crystal; symmetry; method; absorption of a small sphere in water (400 to 700 nm) [μm²/μm³]; absorption of a small sphere in water (700 to 1350 nm) [μm²/μm³]
U2La2Se9; Pmma, orthorhombic; r2SCAN+rVV10; 14; 8.3
Nb2RhAu2; Immm; DFT-r2SCAN; 12; 3.7
Mg15Ca; P-6m2, hexagonal; DFT-r2SCAN; 7.1; 1.1
IrRh5Sc2; Pbam, orthorhombic; DFT-r2SCAN; 15; 2.0